DFT results

When La2CCl2 (P-3m1) (no spin) is calculated with PBE, the crystal density is 4.15 g/cm3 and the cohesion energy is 5.24 eV/atom.
We ran r²SCAN on KCaAu2P2 (P-3m1) and found that its enthalpy of formation is -0.77 eV/atom.
When FeBe₂H₆ (No. 225) is calculated with r²SCAN, the enthalpy of formation is 0.14 eV/atom.
We ran r²SCAN on Li2TiSiO5 (P-1) and found that its shear modulus of elasticity is 49 GPa and its Young's modulus E is 119 GPa.
We ran r²SCAN on Na₂Zr₂O₅ (No. 15) and found that its volume per atom is 14.2 Å3/atom.
When Cs₃AlF₆ (No. 225) is calculated with PBE, the theoretical band gap is 6.26 eV.
We ran DD-RSH-CAM, with the vacuum from r²SCAN on the (001) surface of Rb2CrO4 (C2/m) and found that its ionization energy (IE) calculated with the DD-RSH-CAM hybrid functional is 8.77 eV and its electron affinity (EA) from the DD-RSH-CAM hybrid functional is 1.60 eV.
We ran r²SCAN on EuTc₅H₄ (No. 65) and found that its crystal density is 9.19 g/cm3, its energy above the convex hull of competing phases is 339 meV/atom, its cohesion energy is 4.23 eV/atom and its N(EF) is 0.65 per eV per atom.
We ran r²SCAN on Mg₂Rh₅H₁₁ (No. 119) and found that its enthalpy of formation is -0.14 eV/atom.
We ran HSE06 on Ta3Cl7 (Cmce) and found that its theoretical band gap is 1.81 eV.
We ran r²SCAN on BaZnO₂ (No. 122) and found that its ε_elec from r2SCAN is 4.17.
We ran PBEsol+DMFT at 600 K with a fixed double counting, paramagnetic on La₂Co (No. 164) (double counting: fixed, kelvin: 600) and found that its energy gap from paramagnetic DMFT is 0.0 eV, its m*/m_DFT from DMFT is 1.3, its Sommerfeld constant per formula unit calculated within DMFT is 18.5 mJ/(mol K²), its largest screened local moment along one axis from paramagnetic DMFT is 0.4 Bohr magnetons and its largest single-axis instantaneous local moment from dynamical mean-field theory is 1.52 Bohr magnetons.